First-principles data

ZrGeO$_{4}$ in I4$_{1}$/amd, #141, +1% biaxial strain in the (001) plane, other dimensions held / optPBE-vdW / theoretical smallest direct gap: 4.029 eV
Mg$_{7}$S$_{3}$Te$_{4}$ in Imm2, #44 / HSE / theoretical smallest direct gap: 2.569 eV
rock salt NaF in Fm$\bar{3}$m, #225, +3% biaxial strain in the (111) plane, other dimensions held / HSE / theoretical smallest direct gap: 8.234 eV; vs measured: unstrained NaF (Fm-3m): band gap 11.9 eV
In2AsBi in I-42d / r²SCAN+SOC (remark: doubtful: the gap is so narrow that the bands may be crossed or inverted) / theoretical smallest direct gap: 0.039 eV